Computed values

We ran optB88-vdW//rev-vdW-DF2 on the reaction SiBr2CH3* → CH3* + SiBr2* on Si/Ti-terminated C54-TiSi2(131) (axes a < b < c) (remark: the same calculation in rev-vdW-DF2 missed its lab check; only an estimate, as no saddle converged; a reactant or product has no intact minimum) and found that its activation barrier from the adsorbed reactant is 1.46 eV.
We ran optB88-vdW//rev-vdW-DF2 on the bond scission of adsorbed Mo(CO)5 that gives Mo(CO)4* and CO* on Si-terminated MoSi2(112) with the tetragonal crystal structure (remark: the same calculation in rev-vdW-DF2 missed its lab check) and found that its activation barrier from the adsorbed reactant is 0.47 eV.
When the dissociation of adsorbed SiH4 to adsorbed SiH3 and H on Rh(111) with 1.3 preadsorbed acetylacetonate ligands per nm² (1.57 nm² cell, acac: acetylacetonate) is calculated with optB88-vdW//rev-vdW-DF2 (remark: the same calculation in rev-vdW-DF2 missed its lab check on clean surfaces' barriers; it may split as it lands; the path may rise further; only an estimate, as no saddle converged; further bonds break past the saddle), the activation barrier from the adsorbed reactant is 0.00 eV.
We ran optB88-vdW//rev-vdW-DF2 on the reaction Ru(CH3CH)Cp(CO)2* → RuCp(CO)2* + CH3CH* on Ru(10-15) (remark: the same calculation in rev-vdW-DF2 missed its lab check) and found that its activation barrier from the adsorbed reactant is 0.03 eV.